## TaV$_2$SiC$_4$ (P3m1)
PBEsol results
C$_{33}$: 348.1 GPa
C$_{44}$: 59.70 GPa
Poisson's ratio ν$_H$ in the Hill approximation: 0.334
longitudinal sound speed in the polycrystalline material: 7.075 km s⁻¹
v$_t$ (polycrystal): 3.533 km s⁻¹
θ$_D$^el: 521.4 K

## GePbCSn (P$\bar{4}$m2)
PBEsol results
bulk modulus: 67 GPa

## yttrium orthoscandate (Imma), at 15 GPa
LDA results
V/N: 11.1 A^3/atom

## GaAl$_3$PSb$_3$ (R3m)
r²SCAN+SOC results
V/N: 27.1 A^3/atom

## MgCdZnSe$_3$ (P1)
PBEsol results
lattice parameter a: 7.182 Å
lattice constant b: 7.195 Å
c: 7.210 Å
crystallographic density D$_x$: 4.780 g cm⁻³
average nearest-neighbor distance: 2.494 Å

## Sc$_6$O (P$\bar{3}$1m), -4.5% uniaxial strain along [0001]
optB88-vdW results
V/N: 20.0 A^3/atom

## Ba$_2$SrIn$_2$ (P$\bar{3}$m1)
PBEsol results
lowest optical-branch frequency at the BZ center (negative for an imaginary mode): 53.33 cm^-1

## SrLuSb (I4/mmm)
PBEsol+SOC results
N(E) within ~0.2 eV of E$_F$: 1.084 states/eV per atom

## PdCd2Au (Fmmm)
WC results
computed band gap: 0.00 eV

## L12 Fe$_3$Ga, +1.5% shear strain between [001] and [110]
rMS-RPBEl results
magnetic moment: 1.78 μ_B/atom

## iodine(III) chloride (P$\bar{1}$), at 6 GPa
HSE06+D3 results
remark: without LO-TO splitting
highest-frequency Γ mode without LO–TO splitting: 385 cm^-1

## VNb$_2$ (P$\bar{3}$m1)
LAK results
remark: doubtful
Fermi velocity averaged over the Fermi surface: 2.986 10⁵ m/s

## TiPtNiZn (I$\bar{4}$m2), -0.75% uniaxial strain along [100]
MGGAC results
Fermi velocity averaged over the Fermi surface: 1.698 10⁵ m/s

## Ba$_4$P$_2$IBr (P2/m)
r2SCAN results
computed band gap: 1.50 eV

## ZnIn$_2$GeO$_6$ (R3)
LDA results
computed band gap: 1.43 eV

## Si2CGe (P63mc), -0.75% biaxial strain in the (0001) plane
PBEsol results
ρ$_{ab}$ (phonon-limited, 300 K): 37.22 uOhm cm
e-ph resistivity at room temperature (I ∥ c): 61.64 uOhm cm
electron-phonon coupling constant λ: 0.543
300 K electron mean free path: 5.171 nm